DFT results

formula & symmetry & theory & remark & result \\
\hline
Zr6Sn2O & Fm-3m & DFT-r2SCAN & the magnetic order is undecided & largest atomic moment 0.06 μB; magnetisation 0.06 T; size of the spin polarisation at Fermi level 18 %; lead of parallel spins over the best other order -2.4 meV per magnetic atom \\
Lu$_{2}$Nb$_{4}$Ga$_{3}$C$_{3}$ & Cmcm, orthorhombic & DFT-r2SCAN & - & largest atomic moment 0.02 μB; magnetisation 0.02 T; size of the spin polarisation at Fermi level 5 % \\
Ti8Ga4N & Pmmm & DFT-r2SCAN & the magnetic order is undecided & largest atomic moment 0.82 μB; magnetisation 0.26 T; size of the spin polarisation at Fermi level 25 %; lead of parallel spins over the best other order 2 meV per magnetic atom \\
Ti$_{7}$C$_{3}$ & R$\bar{3}$m, rhombohedral & DFT-r2SCAN & - & largest atomic moment 0.89 μB; magnetisation 0.00 T; size of the spin polarisation at Fermi level 0.00 %; lead of parallel spins over the best other order -26 meV per magnetic atom \\